{"formula": "surface reaction MoF2(ads) + H(ads) → MoF(ads) + HF(ads) on Mo(321)", "xc": "r²SCAN+rVV10//rev-vdW-DF2", "remark": "the same calculation in rev-vdW-DF2 missed its lab check; the path may rise further; only an estimate, as no saddle converged", "activation energy relative to the separately adsorbed reactants [eV]": 2.11}
{"formula": "the reaction cyclo[C(CHCH2)CCCHCH]* + O* → cyclo[C(CHCH)CCCHCH]* + OH* on Ru(10-15)", "xc": "RPBE//rev-vdW-DF2", "activation energy relative to the separately adsorbed reactants [eV]": 1.81}